DFT results

Crystal & System & Functional & Remark & ²⁵Mg isotropic hyperfine coupling constant [MHz] & Dipolar hyperfine constant b(²⁵Mg) with A∥ = a + 2b [MHz] \\
\hline
B1 magnesium oxide & N$_{O}$, charge +2, spin 1/2, about C2v symmetry, nucleus: Mg with 6 O at 2.04 to 2.29 Å, 3.06 Å from the atom with the most spin, mean of 2 alike & HSE06 & this charge is never the stable one; the isotropic part lacks core polarization & -1.56 & -0.32 \\